DFT results

Q: What does r²SCAN+rVV10 give for SrHfO3(001) deposited on FeCo(110) (remark: this method missed its lab check)?
A: The electronic permittivity of the film along the normal is 4.13.

Task: estimate the r²SCAN+rVV10 result for tetragonal ZrO2(101) deposited on Rh(111) (remark: this method missed its lab check).
Answer: electronic permittivity of the film along the normal 5.12

Task: estimate the r²SCAN+rVV10 result for MgAl2O4(110) deposited on IrO2(100) (remark: this method missed its lab check).
Answer: electronic permittivity of the film along the normal 2.94

Q: What does r²SCAN+rVV10 give for AlGaN2(010) deposited on HfN(100) (remark: this method missed its lab check)?
A: The electronic permittivity of the film along the normal is 4.75.

Task: estimate the r²SCAN+rVV10 result for LaOCl(001) deposited on Ag(100) (remark: this method missed its lab check).
Answer: electronic permittivity of the film along the normal 3.94

Q: What does r²SCAN+rVV10 give for La2Zr2O7(110) deposited on Pd(110) (remark: this method missed its lab check)?
A: The electronic permittivity of the film along the normal is 4.48.

Task: estimate the r²SCAN+rVV10 result for BaF2(111) deposited on single-layer WS2 (remark: this method missed its lab check).
Answer: electronic permittivity of the film along the normal 2.30

Task: estimate the r²SCAN+rVV10 result for c-BN(110) deposited on Al(110) (remark: this method missed its lab check).
Answer: electronic permittivity of the film along the normal 4.47

Q: What does r²SCAN+rVV10 give for ZrSiO4(110) deposited on RuAl(100) (remark: this method missed its lab check)?
A: The electronic permittivity of the film along the normal is 3.83.

Q: What does r²SCAN+rVV10 give for LaOCl(001) deposited on Ru(10-10) (remark: this method missed its lab check)?
A: The electronic permittivity of the film along the normal is 3.95.

Q: What does r²SCAN+rVV10 give for MgF2(100) deposited on TiC(100) (remark: this method missed its lab check)?
A: The electronic permittivity of the film along the normal is 1.96.

Q: What does r²SCAN+rVV10 give for SiC2N4(100) (distorted by relaxation) deposited on phosphorene (remark: this method missed its lab check)?
A: The electronic permittivity of the film along the normal is 2.43.

Task: estimate the r²SCAN+rVV10 result for trigonal La2O3(0001) deposited on Al(100) (remark: this method missed its lab check).
Answer: electronic permittivity of the film along the normal 4.42

Q: What does r²SCAN+rVV10 give for SiO2(100) [P41212] deposited on Ru(10-11) (remark: this method missed its lab check)?
A: The electronic permittivity of the film along the normal is 2.27.

Task: estimate the r²SCAN+rVV10 result for trigonal GeO2(10-10) deposited on Ag(111) (remark: this method missed its lab check).
Answer: electronic permittivity of the film along the normal 2.98

Task: estimate the r²SCAN+rVV10 result for epitaxial La2O3 deposited on Si(111) (remark: not checked against measurements).
Answer: electronic permittivity of the film along the normal 4.30

Task: estimate the r²SCAN+rVV10 result for tetragonal ZrO2(001) deposited on hexagonal Co(10-10) (remark: this method missed its lab check).
Answer: electronic permittivity of the film along the normal 4.69

Task: estimate the r²SCAN+rVV10 result for BaF2(110) deposited on RuO2(100) (remark: this method missed its lab check).
Answer: electronic permittivity of the film along the normal 2.30

Task: estimate the r²SCAN+rVV10 result for HfO2(011) [Pbca] deposited on Ag(111) (remark: this method missed its lab check).
Answer: electronic permittivity of the film along the normal 4.80